Computed values

We ran r²SCAN on the (010) surface of ordered In₀.₆Al₀.₄As₀.₈Sb₀.₂ in Imm2 (t_film = 4.3 Å) and found that its EA is 3.55 eV.
We ran PBEsol on Fe_Al in Heusler TaCo₂Al (substituted fraction x = 1/8) and found that its substitution energy E_sub is 1.84 eV.
We ran PBEsol on As_Si in wadsleyite (magnesium orthosilicate) in Imma (substituted fraction x = 1/4) (remark: doubtful: two programs disagree under PBEsol) and found that its substitution energy E_sub is 6.07 eV.
In experiments on Tl3TaS4 (I-43m), the band gap is 2.6 eV. When Tl3TaS4 in I-43m is calculated with HSE06, the computed largest energy gap near the Fermi level is 3.285 eV and the computed E_gap (HOMO-LUMO) is 3.285 eV.
We ran HSE12 on the (010) surface of Ag₂CuZn₃ in Cmmm (t_film = 19.0 Å) and found that its computed VBM–CBM gap is 0.00 eV.
We ran rVV10 on SnZnSeTe in P6₃mc and found that its ΔH_f is -0.34 eV atom⁻¹.
When neutral V_Se in NpOSe in P4/nmm (periodic cell with 24 atoms) is calculated with r²SCAN (remark: doubtful), the D(E) averaged from about 0.4 eV below to about 0.4 eV above E_F is 0.522 states/eV per atom and the spin polarization near the Fermi level is 99.73 %.
We ran SOGGA on a thin film exposing the (110) face of CaYS₂ (~11 Å thick ({100} of the parent cubic lattice)) and found that its computed VBM–CBM gap is 0.00 eV.
When Y₃CuSnSeS₆ in P6₃ (far configuration) is calculated with HSE06, the minimum Se–Se separation is 6.487 Å.
We ran r²SCAN on the (112̄0) surface of BaMgPdAl in R3m (t_film = 6.7 Å) and found that its D(E) averaged from about 0.2 eV below to about 0.2 eV above E_F is 0.831 states/eV per atom.
We ran PBEsol on C_B in neptunium dodecaboride (NpB₁₂) in Fm3̄m (dopant: C, 8.33%) (remark: doubtful) and found that its D(E) averaged from about 0.4 eV below to about 0.4 eV above E_F is 0.386 states/eV per atom, its net spin magnetic moment per cell is 2.391 Bohr magnetons and its largest atomic spin magnetic moment is 2.140 Bohr magnetons.
When Au_Hg (site 2 of 2) in BeHg₃Te₄ in I4̄2m (substituted fraction x = 1/12) is calculated with WC (remark: doubtful: it includes the strain energy of another functional's geometry), the substitution energy E_sub is 0.59 eV.
We ran MS2 on Ti8Al2C3N3 in P3m1 and found that its D(E) averaged from about 0.4 eV below to about 0.4 eV above E_F is 0.409 states/eV per atom.
When Cd_Ga (site 2 of 3) in Ag₃Ga₂AlSe₆ in I4̄ (substituted fraction x = 1/4) is calculated with HSE06, the computed largest energy gap near the Fermi level is 1.638 eV and the computed E_gap (HOMO-LUMO) is 0.000 eV.
We ran LDA on ordered BiSbS₀.₅Te₂.₅ in Cm (remark: without LO-TO splitting) and found that its highest optical phonon frequency at Γ is 169 cm-1.
We ran PBEsol on the (100) surface of Cs2VF4 in I4/mmm (4.2 Å film) (remark: not the ground state) and found that its largest atomic spin magnetic moment is 2.267 Bohr magnetons.
We ran PBEsol on the (10-10) surface of CaC6 in R-3m (5.0 Å film) and found that its γ_surf is 2.75 J m-2.
We ran HSE06 on the (100) surface of Ga₂AlN₂P in Imm2 (t_film = 10.2 Å) and found that its γ_surf is 0.96 J m-2.
When NiAu₄Cu₂ in I4/mmm is calculated with PBEsol, the B_0 is 159 GPa.
We ran rMS-RPBEl on neutral Sn_In in Au₂InSn₃ in P6̄m2 (36 atoms per supercell, pure elements as reference) (remark: doubtful: it includes the strain energy of another functional's geometry) and found that its E_f is -0.13 eV.
When neutral Zn_Sn (site 2 of 4) in a sheet of ordered Mg₀.₅Zn₀.₅Sn₂O₃ (periodic cell with 36 atoms) is calculated with PBEsol (remark: doubtful), the EA is 2.71 eV.
We ran PET-MAD-S 1.6 (machine-learned potential) on Te_At in PbAt₂ in C2/m (substituted fraction x = 1/24) (remark: doubtful: it includes the strain energy of another functional's geometry) and found that its substitution energy E_sub is 0.99 eV.
We ran r2SCAN+D3(BJ)-ATM on a two-dimensional structure of cadmium iodide (CdI₂) in R3̄m (3 monolayers) and found that its cleaving energy is 0.17 J m-2.
We ran r²SCAN on Zn substituting for Ga in La2Ni2Ga in C2/c (1 in 6) and found that its substitution energy E_sub is 0.69 eV.
When a sheet of NbSn2S6 in C2/m (1 layer) is calculated with r2SCAN+D3(BJ), the computed VBM–CBM gap is 0.00 eV.
We ran r2SCAN+D4 on the (010) surface of Ba2BiSbO6 in C2/m (6.0 Å film) and found that its EA is 2.48 eV.
We ran HSE12s on the (100) surface of FePd2Ni5 in I4/mmm (9.1 Å film) and found that its vacuum work function is 4.16 eV.
When the (100) surface of BaSr2O3 in Immm (7.4 Å film) is calculated with r²SCAN, the γ_surf is 1.02 J m-2.
We ran PBEsol on ordered Cs₂S₀.₅Te₀.₂₅Se₀.₂₅ in C2/m (remark: doubtful: it relaxed to a cell whose proportions differ from the given one's by over 8%) and found that its hole effective mass (harmonic mean over directions) is 2.032 m_e, its isotropic shear modulus μ (Hill approximation) is 5.15 GPa, its Young's modulus E in the Hill approximation is 13.76 GPa, its maximum phonon frequency at Γ (simulation cell) is 152.8 cm-1, its excess enthalpy over a mechanical mixture of R3̄m Cs₄SSe and R3̄m Cs₄STe is 1.325 meV per atom and its Poisson's ratio (Voigt–Reuss–Hill average) is 0.335.
When neutral V_Al in Hf₅AlSn₂ in C2/c (periodic cell with 32 atoms) is calculated with WC, the D(E) averaged from about 0.4 eV below to about 0.4 eV above E_F is 0.971 states/eV per atom.
When the (010) surface of RuCuO₄ in P2₁/c (t_film = 8.7 Å) is calculated with r²SCAN, the average nearest-neighbour interatomic distance is 1.827 Å, the distance between the top and bottom atomic planes of the slab is 9.123 Å and the shortest interatomic distance is 1.724 Å.
When TiMnGaC in P63mc is calculated with PBEsol, the polycrystalline transverse sound velocity is 3.974 km/s and the Θ_D (elastic) is 574.3 K.